1. C₂SiTa (P3m1, #156): PBE cell volume per atom 12.4 Å3/atom